First-principles data

Ru<sub>2</sub>Co<sub>2</sub>Ni (I4mm, #107) was studied in r²SCAN (remark: doubtful), where its enthalpy of formation equals 0.20 eV per atom. AgAu<sub>3</sub>In (C2/c, #15) was studied in r²SCAN, where its K<sub>0</sub> equals 121 GPa.